{"compound": "Ge3Si3N8", "space_group": "Cc", "method": "HSE06 hybrid DFT", "calculated bandgap [eV]": 4.92}
{"compound": "ordered AlP0.5As0.5", "space_group": "P4/mmm", "method": "HSE06 hybrid DFT", "calculated bandgap [eV]": 0.00}